Calculated properties

| Crystal | Space group | Method | Result |
|---|---|---|---|
| Br6NaPuV | No. 163 | r2SCAN+U+rVV10 | magnitude of the Pu spin magnetic moment with spin-orbit coupling 4.65 Bohr magnetons; magnitude of the V spin magnetic moment with spin-orbit coupling 2.58 Bohr magnetons; net spin moment with SOC 7.86 μB per formula unit |
| MnI2·2H2O | No. 12 | r2SCAN+U+rVV10 | magnitude of the Mn spin magnetic moment with spin-orbit coupling 4.17 Bohr magnetons |
| AgPuTe2 | No. 113 | r2SCAN+rVV10 | magnitude of the Pu spin magnetic moment with spin-orbit coupling 4.75 Bohr magnetons; net spin moment with SOC 4.86 μB per formula unit |
| HgI6PaSn | No. 163 | r2SCAN+rVV10 | magnitude of the Pa spin magnetic moment with spin-orbit coupling 0.96 Bohr magnetons |
| K2ReBr6 (dipotassium hexabromorhenate) | No. 12 | r2SCAN+rVV10 | magnitude of the Re spin magnetic moment with spin-orbit coupling 1.92 Bohr magnetons |
| Cl2I2Tc | No. 71 | r2SCAN+rVV10 | magnitude of the Tc spin magnetic moment with spin-orbit coupling 1.64 Bohr magnetons |
| Cu2O6PbTe | No. 1 | r2SCAN meta-GGA | magnitude of the Cu spin magnetic moment with spin-orbit coupling 0.59 Bohr magnetons |
| Cm5PS4 | R-3m | r2SCAN meta-GGA | abs(ms) on Cm (SOC) 6.52 Bohr magnetons |
| AuPt4Pu | No. 216 | r2SCAN meta-GGA | magnitude of the Pu spin magnetic moment with spin-orbit coupling 4.23 Bohr magnetons; net spin moment with SOC 4.08 μB per formula unit |
| Ac2CeRb3S6 | No. 12 | r2SCAN+rVV10 | magnitude of the Ce spin magnetic moment with spin-orbit coupling 0.99 Bohr magnetons; net spin moment with SOC 0.99 μB per formula unit |
| Br2HNp | No. 194 | r2SCAN+rVV10 | magnitude of the Np spin magnetic moment with spin-orbit coupling 3.17 Bohr magnetons |
| HNPa2Te2 | No. 72 | r2SCAN meta-GGA | magnitude of the Pa spin magnetic moment with spin-orbit coupling 0.60 Bohr magnetons; net spin moment with SOC 1.82 μB per formula unit |
| Ni14IrGa | Amm2 | r2SCAN meta-GGA | magnitude of the Ir spin magnetic moment with spin-orbit coupling 0.40 Bohr magnetons; net spin moment with SOC 9.92 μB per formula unit |
| HfN4Na2Np | No. 10 | r2SCAN meta-GGA | magnitude of the Np spin magnetic moment with spin-orbit coupling 1.00 Bohr magnetons |
| IrVO5 | C2/c | r2SCAN meta-GGA | magnitude of the Ir spin magnetic moment with spin-orbit coupling 0.00 Bohr magnetons |
| InSnV6 | No. 200 | r2SCAN meta-GGA | magnitude of the V spin magnetic moment with spin-orbit coupling 1.58 Bohr magnetons |